Calculated properties

Calculations on the aqueous cleavage of the Si-N bond of Si(NHSiH3)3-NH2 (a cluster model of silicon nitride) by H2F3⁻ (3 further explicit waters, etchant at 1 mol/L, associative path) with ωB97M-V/SMD//B3LYP-D4 (remark: this method missed its lab check; ωB97M-V's Si-N barriers are far below those from measured etch rates) yield a gas-phase electronic contribution to ΔG‡ at 25 °C of 1.0 kJ/mol, an implicit-solvent correction to the activation free energy at 25 °C of 40.6 kJ/mol, a ZPE correction to the activation free energy at 25 °C of -12.4 kJ/mol, a ΔH‡_thermal (25 °C, excl. ZPE) of 3.6 kJ/mol and an entropic barrier −TΔS‡ at 25 °C of -8.5 kJ/mol.
Calculations on the reaction of the silicon oxynitride model cluster Si(NHSiH3)(OSiH3)(OH)-NHSiH3 with HF in water to break the Si–N bond (3 further explicit waters, etchant at 1 mol/L, associative path) with ωB97M-V/SMD//B3LYP-D4 (remark: this method missed its lab check; ωB97M-V's Si-N barriers are far below those from measured etch rates) yield a gas-phase electronic contribution to ΔG‡ at 25 °C of -24.3 kJ/mol, an implicit-solvent correction to the activation free energy at 25 °C of 9.8 kJ/mol, a ZPE correction to the activation free energy at 25 °C of 12.9 kJ/mol, a ΔH‡_thermal (25 °C, excl. ZPE) of -0.4 kJ/mol and an entropic barrier −TΔS‡ at 25 °C of 53.7 kJ/mol.
Calculations on the aqueous cleavage of the Si-Si bond of Si(OH)-Si at a corner of a ten-atom cage cut from silicon and capped with H, as on a (111) face (a cluster model of silicon) by F⁻ (3 further explicit waters, etchant at 1 mol/L, associative path) with ωB97M-V/SMD//B3LYP-D4 (remark: this method missed its lab check) yield a gas-phase electronic contribution to ΔG‡ at 25 °C of -100.0 kJ/mol, an implicit-solvent correction to the activation free energy at 25 °C of 108.9 kJ/mol, a ZPE correction to the activation free energy at 25 °C of -4.0 kJ/mol, a ΔH‡_thermal (25 °C, excl. ZPE) of -1.4 kJ/mol and an entropic barrier −TΔS‡ at 25 °C of 60.7 kJ/mol.
Calculations on the aqueous cleavage of the Si-H bond of Si(AsH2)(SiH3)(OH)-H (a cluster model of silicon with arsenic) by water (3 further explicit waters, in pure water, associative path) with ωB97M-V/SMD//B3LYP-D4 (remark: this method missed its lab check) yield a gas-phase electronic contribution to ΔG‡ at 25 °C of 62.3 kJ/mol, an implicit-solvent correction to the activation free energy at 25 °C of -0.5 kJ/mol, a ZPE correction to the activation free energy at 25 °C of -6.5 kJ/mol, a ΔH‡_thermal (25 °C, excl. ZPE) of -2.0 kJ/mol and an entropic barrier −TΔS‡ at 25 °C of 48.2 kJ/mol.
With ωB97M-V/SMD//B3LYP-D4, we obtain for the aqueous cleavage of the Si-N bond of Si(NH2)3-NHSiH3 (a cluster model of silicon nitride) by water (helped by NH4⁺) (3 further explicit waters, etchant at 1 mol/L, associative path) (remark: this method missed its lab check; probably overstates the barrier, as another protonated group would leave first; ωB97M-V's Si-N barriers are far below those from measured etch rates) a gas-phase electronic contribution to ΔG‡ at 25 °C of 95.2 kJ/mol, an implicit-solvent correction to the activation free energy at 25 °C of -30.2 kJ/mol, a ZPE correction to the activation free energy at 25 °C of -14.3 kJ/mol, a ΔH‡_thermal (25 °C, excl. ZPE) of 0.2 kJ/mol and an entropic barrier −TΔS‡ at 25 °C of -1.3 kJ/mol.
With ωB97M-V/SMD//B3LYP-D4, we obtain for the aqueous cleavage of the Si-O bond of Si(OH)3-OSi(OH)F2 (a cluster model of SiO2) by HF2⁻ (3 further explicit waters, etchant at 1 mol/L, associative path) (remark: this method missed its lab check) a gas-phase electronic contribution to ΔG‡ at 25 °C of -142.2 kJ/mol, an implicit-solvent correction to the activation free energy at 25 °C of 97.1 kJ/mol, a ZPE correction to the activation free energy at 25 °C of 14.3 kJ/mol, a ΔH‡_thermal (25 °C, excl. ZPE) of -5.3 kJ/mol and an entropic barrier −TΔS‡ at 25 °C of 65.6 kJ/mol.
Calculations on Si-H bond oxidation by H2O2 in aqueous solution (Si cluster model Si(SiH3)(OH)2-H) (3 further explicit waters, etchant at 1 mol/L, multistep oxidation) with ωB97M-V/SMD//B3LYP-D4 (remark: this method missed its lab check) yield a gas-phase electronic contribution to ΔG‡ at 25 °C of 3.8 kJ/mol, an implicit-solvent correction to the activation free energy at 25 °C of 58.2 kJ/mol, a ZPE correction to the activation free energy at 25 °C of 3.7 kJ/mol, a ΔH‡_thermal (25 °C, excl. ZPE) of -5.4 kJ/mol and an entropic barrier −TΔS‡ at 25 °C of 62.5 kJ/mol.
Calculations on Si–Si bond rupture in aqueous medium with HF as the etching species (silicon represented by the cluster SiH2(SiH3)–SiH3) (no further explicit waters, etchant at 1 mol/L, direct path with no adduct) with ωB97M-V/SMD//B3LYP-D4 (remark: this method missed its lab check) yield a gas-phase electronic contribution to ΔG‡ at 25 °C of 179.2 kJ/mol, an implicit-solvent correction to the activation free energy at 25 °C of -18.9 kJ/mol, a ZPE correction to the activation free energy at 25 °C of -1.9 kJ/mol, a ΔH‡_thermal (25 °C, excl. ZPE) of -2.0 kJ/mol and an entropic barrier −TΔS‡ at 25 °C of 31.3 kJ/mol.
With ωB97M-V/SMD//B3LYP-D4, we obtain for the HF-assisted oxidation by H2O2 in water of the Si-Ge bond in a SiH2(GeH3)-GeH3 cluster representing SiGe (3 further explicit waters, etchant at 1 mol/L, its parts already together, one-step oxidation) (remark: this method missed its lab check; ωB97M-V's barriers for Ge and SiGe are far above those from measured etch rates) a gas-phase electronic contribution to ΔG‡ at 25 °C of 106.7 kJ/mol, an implicit-solvent correction to the activation free energy at 25 °C of -13.3 kJ/mol, a ZPE correction to the activation free energy at 25 °C of -8.8 kJ/mol, a ΔH‡_thermal (25 °C, excl. ZPE) of 2.1 kJ/mol and an entropic barrier −TΔS‡ at 25 °C of 46.5 kJ/mol.
With ωB97M-V/SMD//B3LYP-D4, we obtain for the aqueous oxidation of the Si-C bond of Si(OH)3-CH3 (a cluster model of a low-k organosilicate) by HO2⁻ (3 further explicit waters, etchant at 1 mol/L, multistep oxidation) (remark: this method missed its lab check; probably too high, as this functional overestimates saddles with a long O-O bond) a gas-phase electronic contribution to ΔG‡ at 25 °C of 111.5 kJ/mol, an implicit-solvent correction to the activation free energy at 25 °C of 9.4 kJ/mol, a ZPE correction to the activation free energy at 25 °C of -0.1 kJ/mol, a ΔH‡_thermal (25 °C, excl. ZPE) of -3.5 kJ/mol and an entropic barrier −TΔS‡ at 25 °C of 10.8 kJ/mol.
With ωB97M-V/SMD//B3LYP-D4, we obtain for the aqueous oxidation of the Si-Si bond of SiH2(OH)-SiH2F (a cluster model of silicon) by peracetic acid (3 further explicit waters, etchant at 1 mol/L, multistep oxidation) (remark: this method missed its lab check) a gas-phase electronic contribution to ΔG‡ at 25 °C of 27.2 kJ/mol, an implicit-solvent correction to the activation free energy at 25 °C of -28.6 kJ/mol, a ZPE correction to the activation free energy at 25 °C of 8.6 kJ/mol, a ΔH‡_thermal (25 °C, excl. ZPE) of -3.8 kJ/mol and an entropic barrier −TΔS‡ at 25 °C of 60.8 kJ/mol.
With ωB97M-V/SMD//B3LYP-D4, we obtain for the aqueous cleavage of the Hf-O bond of HfF3-OSi(OH)3 (a cluster model of a silicate of Hf) by H3PO4 (3 further explicit waters, etchant at 1 mol/L, a path on which the metal first binds the new group) (remark: this method missed its lab check; rough, as its top isn't a saddle; the metal has fewer neighbors than in many solids, so may react far more easily than its film; the metal may hold too few waters; ωB97M-V's barriers on metals are below measured ones; forms with a further bridge, which can be much lower, were left out) a gas-phase electronic contribution to ΔG‡ at 25 °C of 40.0 kJ/mol, an implicit-solvent correction to the activation free energy at 25 °C of 20.7 kJ/mol, a ZPE correction to the activation free energy at 25 °C of 2.7 kJ/mol, a ΔH‡_thermal (25 °C, excl. ZPE) of -1.9 kJ/mol and an entropic barrier −TΔS‡ at 25 °C of 3.2 kJ/mol.
Calculations on the aqueous oxidation of the Si-Si bond of Si(SiH3)F2-SiH3 (a cluster model of silicon) by H2O2 with HCl (3 further explicit waters, etchant at 1 mol/L, its parts already together, multistep oxidation) with ωB97M-V/SMD//B3LYP-D4 (remark: this method missed its lab check) yield a gas-phase electronic contribution to ΔG‡ at 25 °C of 78.8 kJ/mol, an implicit-solvent correction to the activation free energy at 25 °C of -52.3 kJ/mol, a ZPE correction to the activation free energy at 25 °C of -1.0 kJ/mol, a ΔH‡_thermal (25 °C, excl. ZPE) of 0.1 kJ/mol and an entropic barrier −TΔS‡ at 25 °C of 51.4 kJ/mol.
With ωB97M-V/SMD//B3LYP-D4, we obtain for the Si-H cleavage reaction between the HF2⁻ anion and SiGe in aqueous media (cluster model: SiH2(GeH3)-H) (3 further explicit waters, etchant at 1 mol/L, associative path) (remark: this method missed its lab check) a gas-phase electronic contribution to ΔG‡ at 25 °C of -19.2 kJ/mol, an implicit-solvent correction to the activation free energy at 25 °C of 45.5 kJ/mol, a ZPE correction to the activation free energy at 25 °C of 0.6 kJ/mol, a ΔH‡_thermal (25 °C, excl. ZPE) of 1.9 kJ/mol and an entropic barrier −TΔS‡ at 25 °C of 44.3 kJ/mol.
With ωB97M-V/SMD//B3LYP-D4, we obtain for In–O bond cleavage in In(OH)2(H2O)-OIn(OH)2(H2O) (a cluster model of In2O3) by NH3 in aqueous solution (3 further explicit waters, etchant at 1 mol/L, a path on which the metal first binds the new group) (remark: this method missed its lab check; the metal has fewer neighbors than in many solids, so may react far more easily than its film; the metal may hold too few waters; ωB97M-V's barriers on metals are below measured ones; forms with a further bridge, which can be much lower, were left out) a gas-phase electronic contribution to ΔG‡ at 25 °C of 65.7 kJ/mol, an implicit-solvent correction to the activation free energy at 25 °C of -26.4 kJ/mol, a ZPE correction to the activation free energy at 25 °C of 0.9 kJ/mol, a ΔH‡_thermal (25 °C, excl. ZPE) of -3.4 kJ/mol and an entropic barrier −TΔS‡ at 25 °C of 6.8 kJ/mol.
With ωB97M-V/SMD//B3LYP-D4, we obtain for aqueous germanium–germanium bond oxidation in the Ge(GeH3)(OH)2–GeH3 cluster model of Ge with ClO⁻ as the oxidant (3 further explicit waters, etchant at 1 mol/L, multistep oxidation) (remark: this method missed its lab check; ωB97M-V's barriers for Ge and SiGe are far above those from measured etch rates) a gas-phase electronic contribution to ΔG‡ at 25 °C of -68.0 kJ/mol, an implicit-solvent correction to the activation free energy at 25 °C of 76.3 kJ/mol, a ZPE correction to the activation free energy at 25 °C of 13.5 kJ/mol, a ΔH‡_thermal (25 °C, excl. ZPE) of -4.5 kJ/mol and an entropic barrier −TΔS‡ at 25 °C of 68.1 kJ/mol.
With ωB97M-V/SMD//B3LYP-D4, we obtain for the HCl-assisted oxidation by H2O2 in water of the Si-Ge bond in a SiH2(GeH3)-GeH3 cluster representing SiGe (3 further explicit waters, etchant at 1 mol/L, its parts already together, one-step oxidation) (remark: this method missed its lab check; ωB97M-V's barriers for Ge and SiGe are far above those from measured etch rates) a gas-phase electronic contribution to ΔG‡ at 25 °C of 76.5 kJ/mol, an implicit-solvent correction to the activation free energy at 25 °C of 19.0 kJ/mol, a ZPE correction to the activation free energy at 25 °C of -4.4 kJ/mol, a ΔH‡_thermal (25 °C, excl. ZPE) of 2.6 kJ/mol and an entropic barrier −TΔS‡ at 25 °C of 45.8 kJ/mol.
Calculations on the reaction of aqueous HF2⁻ with SiH2(SiH3)-Br (a cluster model of Si after halogen etching) that breaks the Si-Br bond (3 further explicit waters, etchant at 1 mol/L, associative path) with ωB97M-V/SMD//B3LYP-D4 (remark: this method missed its lab check; rough, as its top isn't a saddle) yield a gas-phase electronic contribution to ΔG‡ at 25 °C of -42.6 kJ/mol, an implicit-solvent correction to the activation free energy at 25 °C of 23.2 kJ/mol, a ZPE correction to the activation free energy at 25 °C of 4.3 kJ/mol, a ΔH‡_thermal (25 °C, excl. ZPE) of 4.5 kJ/mol and an entropic barrier −TΔS‡ at 25 °C of 41.9 kJ/mol.
Calculations on the aqueous cleavage of the Si-O bond of Si(NHSiH3)(OSiH3)(OH)-OSiH3 (a cluster model of silicon oxynitride) by F⁻ (3 further explicit waters, etchant at 1 mol/L, associative path) with ωB97M-V/SMD//B3LYP-D4 (remark: this method missed its lab check) yield a gas-phase electronic contribution to ΔG‡ at 25 °C of -105.4 kJ/mol, an implicit-solvent correction to the activation free energy at 25 °C of 91.6 kJ/mol, a ZPE correction to the activation free energy at 25 °C of 14.3 kJ/mol, a ΔH‡_thermal (25 °C, excl. ZPE) of -6.6 kJ/mol and an entropic barrier −TΔS‡ at 25 °C of 72.9 kJ/mol.
Calculations on Si–C scission (cluster: SiF3-CH3, model for: low-k OSG, etchant: aq. OH⁻) (2 further explicit waters, etchant at 1 mol/L, associative path) with ωB97M-V/SMD//B3LYP-D4 (remark: this method missed its lab check) yield a gas-phase electronic contribution to ΔG‡ at 25 °C of 166.9 kJ/mol, an implicit-solvent correction to the activation free energy at 25 °C of -18.9 kJ/mol, a ZPE correction to the activation free energy at 25 °C of -11.2 kJ/mol, a ΔH‡_thermal (25 °C, excl. ZPE) of -3.2 kJ/mol and an entropic barrier −TΔS‡ at 25 °C of 8.3 kJ/mol.
Calculations on the aqueous oxidation of the Si-Si bond of SiH2(OH)-Si(GeH3)3 (a cluster model of SiGe) by peracetic acid (3 further explicit waters, etchant at 1 mol/L, multistep oxidation) with ωB97M-V/SMD//B3LYP-D4 (remark: this method missed its lab check) yield a gas-phase electronic contribution to ΔG‡ at 25 °C of 0.9 kJ/mol, an implicit-solvent correction to the activation free energy at 25 °C of 7.6 kJ/mol, a ZPE correction to the activation free energy at 25 °C of 7.4 kJ/mol, a ΔH‡_thermal (25 °C, excl. ZPE) of -4.2 kJ/mol and an entropic barrier −TΔS‡ at 25 °C of 68.0 kJ/mol.
Calculations on the aqueous cleavage of the B-O bond of [B(OH)2F-OSiH3]⁻ (a cluster model of borosilicate glass) by water (helped by H3PO4) (3 further explicit waters, etchant at 1 mol/L, dissociative path) with ωB97M-V/SMD//B3LYP-D4 (remark: this method missed its lab check) yield a gas-phase electronic contribution to ΔG‡ at 25 °C of -6.2 kJ/mol, an implicit-solvent correction to the activation free energy at 25 °C of 20.8 kJ/mol, a ZPE correction to the activation free energy at 25 °C of 3.3 kJ/mol, a ΔH‡_thermal (25 °C, excl. ZPE) of -4.2 kJ/mol and an entropic barrier −TΔS‡ at 25 °C of 12.2 kJ/mol.
With ωB97M-V/SMD//B3LYP-D4, we obtain for the reaction of the silicon oxynitride model cluster Si(OSiH3)3-NHSiH3 with HF in water to break the Si–N bond (3 further explicit waters, etchant at 1 mol/L, associative path) (remark: this method missed its lab check; ωB97M-V's Si-N barriers are far below those from measured etch rates) a gas-phase electronic contribution to ΔG‡ at 25 °C of -6.9 kJ/mol, an implicit-solvent correction to the activation free energy at 25 °C of -5.1 kJ/mol, a ZPE correction to the activation free energy at 25 °C of 9.3 kJ/mol, a ΔH‡_thermal (25 °C, excl. ZPE) of -4.5 kJ/mol and an entropic barrier −TΔS‡ at 25 °C of 65.1 kJ/mol.
With ωB97M-V/SMD//B3LYP-D4, we obtain for the aqueous cleavage of the Si-O bond of Si(OH)2-O in the ring Si(OH)2O(SiH2O)4 (a cluster model of SiO2) by water (3 further explicit waters, in pure water, associative path) (remark: this method missed its lab check) a gas-phase electronic contribution to ΔG‡ at 25 °C of 12.0 kJ/mol, an implicit-solvent correction to the activation free energy at 25 °C of 0.1 kJ/mol, a ZPE correction to the activation free energy at 25 °C of 14.6 kJ/mol, a ΔH‡_thermal (25 °C, excl. ZPE) of -5.4 kJ/mol and an entropic barrier −TΔS‡ at 25 °C of 59.1 kJ/mol.